amorphous Si3N4 slab terminated by NH2 (4.3 nm⁻²) and NH (4.3 nm⁻²), surface N atom (bonded to 3 H and Si; donating an H bond to N; 0.9 Å below the adsorbate-free surface's top heavy atom) beside reacted MeSO3H (split into CH3O3S (on Si) and H (on N)), coverage = 0.86/nm2 by PBEsol ΔSCF on r2SCAN+rVV10 geometries (remark: its lab check passed, but had no case like this; one small patch, and a learned potential made the glass; the surface is metastable, as it has a lower form; other products may be lower) → N 1s core-electron binding energy (CEBE) from the adsorbate-free substrate's vacuum level on a scale anchored to one measured line 405.39 eV, N 1s CLS relative to the substrate component 4.23 eV
L12 TiIr3 (Pm-3m), r2SCAN structure by r2SCAN+SOC + Boltzmann transport with a constant mean free path (remark: the same calculation in r2SCAN missed its lab check) → ordinary low-field Hall coefficient RH at 295 K (negative for electrons) 1.48 ×10⁻¹⁰ m³/C
H-transfer step from adsorbed SiHBr3 to the W(110) surface, SiHBr3* → SiBr3* + H* by harmonic transition-state theory on r2SCAN+rVV10//rev-vdW-DF2 (remark: the same calculation in rev-vdW-DF2 missed its lab check on barriers; it probably has a faster way to split; the saddle is mainly another motion than the bond's breaking) → log10 kf(200 °C) in s⁻¹ 9.7, log10 kf(300 °C) in s⁻¹ 10.1, log10 kf(400 °C) in s⁻¹ 10.4, lg(k_rev/s⁻¹) at 300 °C, site-normalised, unit coverages -10.5, log10 of the reactive sticking probability at 300 °C 0.0
diamond (carbon), interstitial N atom (N_i) by DD-RSH-CAM (remark: a lower state may be missing; this method missed its lab check) → maximum stable charge state, q_max 1 e, lowest thermodynamically stable charge state -1 e